compound; case; method; bond length of the newly formed O–H bond in the product state [Å]
hydroxylated α-cristobalite SiO2(101) surface with a single-silanol density of 4.9 OH/nm²; "etch step H(g) → H (on its neighbour O), with none of the surface's bonds parted (the first reaction of H• near the Si-O back bond of (*O)2(*S)SiF; S in place of one of the site's O neighbours), 1.63 nm² surface cell"; r2SCAN+rVV10; 0.97